First-principles data

TiIr [Pnma]; vdW-DF-cx; formation energy per atom -0.8 eV atom⁻¹
MgIrSb [F4̄3m]; PET-OMat-S (machine-learned potential); average volume per atom 20 A^3/atom